| Compound | Space group | System | Functional | Energy relative to the unstrained structure [meV atom⁻¹] | Mean in-plane stress σ∥ (positive = tensile) [GPa] |
|---|---|---|---|---|---|
| LiBiO3 | R-3c | -1% biaxial strain in the (0001) plane | SevenNet-l3i5 (machine-learned potential) | 1.419 | -1.785 |